DFT results

Formula; Symmetry; System; Theory; Work function [eV]
YRh2B2C; No. 139; (001) face, outermost layer YC, subsurface B; r2SCAN; 3.7
VIrSi; Pnma; (100) surface, ending in V over Ir; r2SCAN; 3.9
EuPd2Sb2; No. 129; (001) face, outermost layer Eu, subsurface Sb; r2SCAN; 2.2
MnFe14Ga; Cmmm; (110) surface, ending in Fe3Ga over 4 Fe; r2SCAN; 4.2
ScTaRu2; No. 123; (101) face, outermost layer Sc, subsurface Ru; r2SCAN; 3.5
Sr2PdAuIn4; No. 38; (001) face, outermost layer a half layer of Sr, subsurface 2 In and Au; r2SCAN; 3.3
Cu2HfIn; No. 225; (111) face, outermost layer Cu, subsurface Hf; r2SCAN; 5.0
ErCd3; No. 63; (001) face, outermost layer ErCd3, subsurface ErCd3; r2SCAN; 3.9
MoPt2; Immm; (001) surface, ending in Pt over Mo; r2SCAN; 5.5
Sc4C5; No. 55; (010) face, outermost layer Sc, subsurface C and Sc; r2SCAN; 3.2
ThNi2B2C; No. 139; (101) face, outermost layer a half layer of Th, subsurface Ni; r2SCAN; 2.4
dititanium carbide; No. 227; (110) face, outermost layer Ti (out of Ti2C), subsurface Ti2C and Ti2C; r2SCAN; 3.6